Computed values

HSE06 hybrid DFT predicts that a pair made of a substitutional Mg impurity and interstitial H in carbon in Fd-3m, #227 (charge 0, spin 1/2, about Cs symmetry, nucleus: C with 3 C at 1.46 to 1.53 Å and 1 Mg at 1.80 Å, with the most spin, mean of 2 alike) has a smallest-magnitude principal value of the ¹³C hyperfine tensor of 7.16 MHz, a ¹³C hyperfine tensor eigenvalue with the second-largest absolute value of 7.51 MHz, a largest-magnitude principal component of the carbon-13 HFC tensor of 125 MHz and a core-polarization contribution to the ¹³C isotropic hyperfine coupling constant of -46.3 MHz. HSE06 hybrid DFT gives a pair made of Ga at the Si position and Sc at the Si position in 4H-silicon carbide (4H polytype, charge -1, spin 1/2, on the hexagonal site of Si and the quasi-cubic site of Si, about Cs symmetry, nucleus: C with 2 Si at 1.82 to 1.83 Å, 1 Ga at 2.00 Å and 1 Sc at 2.12 Å, with the most spin) a smallest-magnitude principal value of the ¹³C hyperfine tensor of 0.31 MHz, a ¹³C hyperfine tensor eigenvalue with the second-largest absolute value of 1.07 MHz, a largest-magnitude principal component of the carbon-13 HFC tensor of 162 MHz and a core-polarization contribution to the ¹³C isotropic hyperfine coupling constant of -62.2 MHz.